First-principles data

HSE06 on r2SCAN geometries predicts that an O atom (bonded to 3 Ga; 2.83 Å from the defect) (the higher in coupling of 2 such) at an O vacancy holding one H (charge +1; as H on metal; the missing O was bonded to 3 Ga; nearest metals Ga at 1.8 Å, Ga at 2.0 Å, Ga at 2.9 Å, Ga at 3.0 Å and Ga at 3.4 Å) in amorphous Ga2O3 (remark: such values missed their lab check; a learned potential made the glass) has a quadrupole coupling C_Q of ¹⁷O of 5.37 MHz. ωB97M-V//ωB97X-D3(BJ) gives SnCl(NH2)2⁻(g) → Sn(NH2)2(g) + Cl⁻(g) (remark: not checked against measurements) a dissociation energy at 0 K of 1.26 eV.